First-principles data

Calculations on Sn₂InN (space group No. 160) with HSE (remark: doubtful: it includes the strain energy of another functional's geometry) yield a formation energy of 0.37 eV/atom.